Calculated properties

compound; system; functional; remark; result
amorphous SiO2 with 4.1 OH per nm²; "band of the Si-O stretch of OH bonded to Si (mixed with the motion of the slab's own bonds; the higher in wavenumber of 2 such; 2 modes per cell) at the reacting site before the step O-H* + O-Hf(C5H5)(NMe2)2* → (O)2Hf(C5H5)(NMe2)* + HNMe2 (earlier: HfCp(NMe2)3 binds at O-H and loses NMe2 as HNMe2), 1.5 nm² cell"; r²SCAN+rVV10; one small patch, and a learned potential made the glass; "⟨d⟩ of the stretching bonds 1.601 Å; interatomic force constant along the bond axis, from the Cartesian Hessian 30.5 eV/Å²; assigned motion's contribution to the vibrational band 62 %"
Cl-covered Si(001)-2×1; band of the Ge-Cl stretch of Cl bonded to Ge (one mode per cell) at the reacting site before the step H(g) + Cl* → HCl(g) (at a surface Ge atom next to Ge), 2.4 nm² cell; PBEsol; -; ⟨d⟩ of the stretching bonds 2.162 Å
β-Si3N4(0001) with 6.0 F and 6.0 NH per nm²; band of the N-H stretch of NH bonded to two Si (9 modes per cell), lateral cell size 1.5 nm²; rev-vdW-DF2; -; ⟨d⟩ of the stretching bonds 1.023 Å